Computed values

| crystal | space group | system | functional | remark | result | experiment |
|---|---|---|---|---|---|---|
| MgHgGe2P4 | I-4, tetragonal | uniaxial [001] strain of +1.2% | WC | - | average electron effective mass 0.10 m₀ | - |
| LuAu2 | P6/mmm, hexagonal | - | rev-vdW-DF2 | - | theoretical band gap 0.00 eV | - |
| Mn2IrO4 | Imma, orthorhombic | Imma-type order, 62% pairs of dissimilar atoms | r2SCAN meta-GGA | not the ground state | crystal density 7.553 g/cc; ⟨d_NN⟩ 1.962 Å; unit-cell parameter a 5.809 Å; lattice parameter b 8.196 Å; c-axis lattice parameter 6.762 Å | - |
| PtNi4 | I4/m, tetragonal | (001) in-plane biaxial strain of +2.4% | GGA-PBEsol | - | net magnetic moment μ 0.57 μB per atom | - |
| Cu2SnTe3 | Cmc21, orthorhombic | (001) in-plane biaxial strain of +1% | HSE06 hybrid DFT | doubtful | theoretical min. direct gap 0.490 eV | - |
| AgAlIBr3 | P1, triclinic | - | SCAN+rVV10 | - | theoretical min. direct gap 3.624 eV | - |
| Y3ZrO | Pm-3m, cubic | - | MS-PBEl | - | volume 22.9 Å3/atom | - |
| V2MoO8 | Cmm2, orthorhombic | biaxially strained by +2% in the (010) plane, cell otherwise fixed | GGA-PBEsol | - | average electron effective mass 0.93 m₀ | - |
| SiS2 | P42/nmc, tetragonal | at the lattice parameters of GeS2 | r2SCAN+D3(BJ) | doubtful: a control may not isolate what it is meant to, or may not be quite as described | K_0 26 GPa | - |
| Ag7Al | I4/mmm, tetragonal | - | r2SCAN meta-GGA | - | volume 17.0 Å3/atom | - |
| ZrPt2In | P42/mmc, tetragonal | - | r2SCAN meta-GGA | - | crystal density 13.41 g/cc; ⟨d_NN⟩ 2.842 Å | - |
| MnGaGe | P4/nmm, tetragonal | (001) in-plane biaxial strain of +2.4% | LDA+SOC | - | D(E) averaged from about 0.2 eV below to about 0.2 eV above E_F 0.813 states/eV per atom; maximum local spin moment 1.540 Bohr magnetons; largest magnitude of the atomic orbital moment μ_L 0.024 Bohr magnetons | unstrained MnGaGe (Cu2Sb type, P4/nmm): ordered moment 1.66 μB (for Mn, M(I) site) |
| Pd2AgSn | P4/mmm, tetragonal | at the lattice parameters of Pd2CuSn | HSEsol | - | theoretical band gap 0.00 eV | - |
| MgSnB4 | P6/mmm, hexagonal | - | HSE06 hybrid DFT | - | theoretical band gap 0.00 eV | - |
| LuAgO2 | P63/mmc | +3.38% shear strain between [0001] and [1-100] | r2SCAN meta-GGA | - | theoretical min. direct gap 2.736 eV | - |
| Ti4Co3IrP4 | P-43m | on the lattice of Ti4Co3IrAs4 | r2SCAN meta-GGA | - | optical transition energy (median) 3.345 eV | - |